Q: What does HSE give for the (010) surface of Ag2HgSiSe3Te in Cm (4.2 Å film)?
A: The mean distance to the nearest neighbour is 2.445 Å, the distance between the film's outermost nuclei is 3.736 Å and the shortest distance between two atoms is 2.292 Å.

Task: estimate the HISS result for a (10-10)-oriented surface of La3NiSn in P6_3/mmc (thickness t = 12.8 Å).
Answer: calculated band gap 0.00 eV

Task: estimate the GGA-PBEsol result for Ge on the Tl site in NaMoTl2F6 in Fm-3m (1 of 8 replaced) (remark: doubtful: the moment doesn't fit the electron count, so bands are partly filled on this k-mesh).
Answer: net spin moment of the cell 12.1 μB and largest spin moment on one atom 1.881 μB

Q: What does HSE12s give for the (100) surface of ScRhSi3 in Cmmm (7.8 Å film)?
A: The work function is 4.68 eV.

Q: What does HSE give for Bi on the Sn site in FrSnTe3 in P-1 (1 of 6 replaced)?
A: The calculated widest gap near the Fermi level is 1.197 eV and the calculated gap between filled and empty levels is 0.000 eV.

Q: What does r²SCAN give for Pb on the Co site in CuCoGaO4 in Imma (1 of 4 replaced) (remark: not the ground state)?
A: The lattice constant a is 5.843 Å, the lattice constant b is 5.918 Å, the lattice constant c is 8.614 Å, the mean distance from the doped site to its 4 nearest neighbours is 2.128 Å and the change in volume per atom is 4.704 %.

Task: estimate the r²SCAN result for Co on the Ni site in YNi4Zn8 in C2/m (1 of 8 replaced).
Answer: substitution energy 0.76 eV

Task: estimate the SCAN+rVV10 result for a (11-20)-oriented surface of GaAlAs2 in P-3m1 (thickness t = 7.5 Å).
Answer: calculated band gap 0.00 eV

Task: estimate the r2SCAN+D3(BJ)-ATM result for Ba2Zn2O2SeTe in P3m1.
Answer: formation energy -1.92 eV per atom

Task: estimate the SCAN+rVV10 result for a (010)-oriented surface of CdZn4Te5 in Cm (thickness t = 8.7 Å).
Answer: ionization potential 5.45 eV

Q: What does TM give for a (100)-oriented surface of Ca2Rh in I4/mcm (thickness t = 10.4 Å)?
A: The calculated band gap is 0.00 eV.

Task: estimate the r²SCAN result for a (10-10)-oriented surface of AlTiSiN in P6_3mc (thickness t = 4.9 Å) (remark: doubtful: the gap is so narrow that the bands may be crossed or inverted).
Answer: calculated band gap 0.09 eV

Q: What does GGA-PBEsol give for MgZrSb in P4/nmm?
A: The lowest optical phonon at the zone centre (negative if imaginary) is 92.53 cm⁻¹.

Task: estimate the GGA-PBEsol result for a (100)-oriented surface of Ti2Co in I4/mcm (thickness t = 11.6 Å).
Answer: surface energy 2.42 J/m²

Task: estimate the HSE06+D3 result for a sheet of In3SeF7 in P3m1 (1 layer).
Answer: mean distance to the nearest neighbour 2.166 Å, height between the outermost atoms 2.862 Å and lattice constant a 6.859 Å

Task: estimate the GGA-PBEsol result for neutral H at an interstitial site in Ti7Co3 in P6_3mc (titanium-rich, 40 atoms/cell).
Answer: formation energy -0.55 eV